Simulation summary

1. unsupported (111) thin film of fluorite-structured CeO2 (Fm-3m) with 8 cation layers, bare surfaces: r2SCAN+rVV10 (remark: not checked against measurements) in-plane surface stress τ in the direction of the 7.67 Å cell vector (positive in tension) 3.71 N/m, surface stress in the in-plane direction orthogonal to the 7.67 Å edge of the surface cell (positive values tensile) 3.68 N/m, abs. shear surface stress (along the 7.67 Å cell axis) 0.02 N/m